At the transition-state theory on rev-vdW-DF2//r2SCAN+rVV10 level, MoCl5 adsorbed on a full inhibitor layer of (dimethylamino)trimethylsilane (bound by SiMe3(NMe2) + H* → SiC3H9* + C2H7N; 2.7 per nm²) on amorphous WO3 slab with a surface OH density of 4.1 per nm², modeling the native oxide on tungsten (A = 1.46 nm², P = 10 Pa) (remark: not checked against measurements; one patch of a glass that a learned potential made; with estimated vibrations) shows a log10 of the equilibrium fractional coverage by the intact molecule, ignoring reactions (400 °C) of -10.3. According to transition-state theory on HSE06-D3(BJ)//r2SCAN+rVV10, tricarbonyl(trimethylenemethane)ruthenium adsorbed on a full inhibitor layer of acetic acid (bound by AcOH + OH* → C2H3O2* + H2O; 5.4 per nm²), less one molecule per cell, on OH-terminated amorphous Al2O3 (7.2 OH nm⁻²) (A = 1.11 nm², P = 10 Pa) (remark: not checked against measurements; one patch of a glass that a learned potential made; the reference layer relaxed to a lower form; the slab has a lower form; with estimated vibrations) has a log10 of the equilibrium fractional coverage by the intact molecule, ignoring reactions (250 °C) of -8.6. At the transition-state theory on rev-vdW-DF2//r2SCAN+rVV10 level, MoCl5 adsorbed on a full inhibitor layer of ethanol (bound by EtOH → C2H5O* + ½ H2; 5.7 per nm²), less one molecule per cell, on bare Ru(0001) (1.57 nm² cell, gas at 10 Pa) (remark: not checked against measurements; the inhibitors move aside, over an unknown barrier; with estimated vibrations) shows a log10 of the equilibrium fractional coverage by the intact molecule, ignoring reactions (400 °C) of 0.0. According to transition-state theory on ωB97M-V//r2SCAN+rVV10, (cyclopentadienyl)trimethoxohafnium adsorbed on a full inhibitor layer of acetylacetone (enol) (bound by Hacac + NH2* → C5H7O2* + NH3; 3.4 per nm²) on amorphous Si3N4 with 4.3 NH2 and 4.3 NH per nm² (1.16 nm² cell, gas at 10 Pa) (remark: not checked against measurements; one patch of a glass that a learned potential made; the slab has a lower form; with estimated vibrations) has a log10 of the equilibrium fractional coverage by the intact molecule, ignoring reactions (250 °C) of -6.4. According to transition-state theory on rev-vdW-DF2//r2SCAN+rVV10, Mo(CO)6 adsorbed on a full inhibitor layer of trimethoxy(phenyl)silane (bound by SiPh(OMe)3 + H* → SiC8H11O2* + CH4O; 2.1 per nm²), less one molecule per cell, on amorphous SiO2 with 4.1 OH per nm² (1.45 nm² cell, gas at 10 Pa) (remark: not checked against measurements; one patch of a glass that a learned potential made; the reference layer relaxed to a lower form; the slab has a lower form; with estimated vibrations) has a log10 of the equilibrium fractional coverage by the intact molecule, ignoring reactions (250 °C) of -7.0. At the transition-state theory on ωB97M-V//r2SCAN+rVV10 level, HfCl4 adsorbed on a full inhibitor layer of aniline (bound by aniline + OH* → C6H6N* + H2O; 2.3 per nm²) on hydroxylated monoclinic ZrO2 (-111) surface with a bridging OH density of 4.5 nm⁻² (A = 1.33 nm², P = 10 Pa) (remark: not checked against measurements; with estimated vibrations) shows a log10 of the equilibrium fractional coverage by the intact molecule, ignoring reactions (250 °C) of 0.0. According to transition-state theory on r2SCAN+rVV10, GeH4 adsorbed on H-terminated Si(100)-(2×1), one H per surface dimer atom (A = 1.18 nm², P = 10 Pa) (remark: not checked against measurements) has a log10 of the equilibrium fractional coverage by the intact molecule, ignoring reactions (250 °C) of -8.9. At the transition-state theory on r2SCAN+rVV10 level, Mo(C6H6)2 adsorbed on a full inhibitor layer of bis(dimethylamino)dimethylsilane (bound by SiMe2(NMe2)2 → SiC4H12N* + C2H6N*; 1.3 per nm²) on bare W(110) surface (A = 1.48 nm², P = 10 Pa) (remark: not checked against measurements; a structure isn't fully relaxed; with estimated vibrations) shows a log10 of the equilibrium fractional coverage by the intact molecule, ignoring reactions (250 °C) of -7.3. At the transition-state theory on optB88-vdW//r2SCAN+rVV10 level, HfCl4 adsorbed on a full inhibitor layer of aniline (bound by aniline → C6H6N* + ½ H2; 2.0 per nm²), less one molecule per cell, on bare Co(0001) surface (A = 1.47 nm², P = 10 Pa) (remark: not checked against measurements; with estimated vibrations) shows a log10 of the equilibrium fractional coverage by the intact molecule, ignoring reactions (250 °C) of 0.0. At the transition-state theory on r2SCAN+rVV10 level, H2 adsorbed on a full inhibitor layer of aniline (bound by aniline → C6H6N* + ½ H2; 2.6 per nm²) on bare Mo(110) surface (A = 1.54 nm², P = 10 Pa) (remark: this method missed its lab check on layers' densities and losses) shows a log10 of the equilibrium fractional coverage by the intact molecule, ignoring reactions (250 °C) of -7.3. At the transition-state theory on rev-vdW-DF2//r2SCAN+rVV10 level, SiCl4 adsorbed on bare Ge(100), with buckled dimers (p(2×2)) (1.28 nm² cell, gas at 10 Pa) (remark: this method missed its lab check on desorption) shows a log10 of the equilibrium fractional coverage by the intact molecule, ignoring reactions (250 °C) of -8.7. According to transition-state theory on ωB97M-V//r2SCAN+rVV10, FC6H4NH2 adsorbed on OH-terminated amorphous HfO2 (6.7 OH nm⁻²) (A = 1.19 nm², P = 10 Pa) (remark: not checked against measurements; one patch of a glass that a learned potential made) has a log10 of the equilibrium fractional coverage by the intact molecule, ignoring reactions (250 °C) of -0.8. According to transition-state theory on r2SCAN+rVV10, bis(ethylcyclopentadienyl)ruthenium adsorbed on a full inhibitor layer of thiophene (bound by thiophene → C4H3S* + ½ H2; 3.9 per nm²) on bare TiN(100) (1.78 nm² cell, gas at 10 Pa) (remark: not checked against measurements; with estimated vibrations) has a log10 of the equilibrium fractional coverage by the intact molecule, ignoring reactions (250 °C) of -6.7. At the transition-state theory on optB88-vdW//r2SCAN+rVV10 level, tricarbonyl(trimethylenemethane)ruthenium adsorbed on a full inhibitor layer of butanethiol (bound by BuSH + OH* → C4H9S* + H2O; 5.6 per nm²), less one molecule per cell, on Cu2O(100) with 5.6 bridging OH/nm² (model of native copper oxide) (A = 1.43 nm², P = 10 Pa) (remark: not checked against measurements; with estimated vibrations) shows a log10 of the equilibrium fractional coverage by the intact molecule, ignoring reactions (250 °C) of -7.3. According to transition-state theory on HSE06-D3(BJ)//r2SCAN+rVV10, H2O adsorbed on a full inhibitor layer of (dimethylamino)trimethylsilane (bound by SiMe3(NMe2) + H* → SiC3H9* + C2H7N; 3.4 per nm²) on amorphous TiO2 with 4.1 OH per nm² (1.46 nm² cell, gas at 10 Pa) (remark: r2SCAN+rVV10 missed its lab check on layers' densities and losses; one patch of a glass that a learned potential made) has a log10 of the equilibrium fractional coverage by the intact molecule, ignoring reactions (250 °C) of -7.7. According to transition-state theory on optB88-vdW//r2SCAN+rVV10, Mo(C6H6)2 adsorbed on bare Pt(111) surface (A = 1.07 nm², P = 10 Pa) (remark: not checked against measurements; crowded by its periodic images; its electronic state is in doubt; the adsorbed molecule has a nearly broken bond) has a log10 of the equilibrium fractional coverage by the intact molecule, ignoring reactions (250 °C) of 0.0. According to transition-state theory on rev-vdW-DF2//r2SCAN+rVV10, acetic acid adsorbed on native oxide of molybdenum, modeled as amorphous MoO3 with 4.1 OH per nm² (A = 1.46 nm², P = 10 Pa) (remark: not checked against measurements; one patch of a glass that a learned potential made) has a log10 of the equilibrium fractional coverage by the intact molecule, ignoring reactions (250 °C) of -4.0. At the transition-state theory on rev-vdW-DF2//r2SCAN+rVV10 level, tetrakis(dimethylamido)hafnium adsorbed on a full inhibitor layer of (dimethylamino)trimethylsilane (bound by SiMe3(NMe2) → SiC3H9* + C2H6N*; 1.3 per nm²) on clean TiSi2(001) with the C54 structure (A = 1.57 nm², P = 10 Pa) (remark: not checked against measurements; the slab has a lower form; with estimated vibrations) shows a log10 of the equilibrium fractional coverage by the intact molecule, ignoring reactions (250 °C) of -10.0.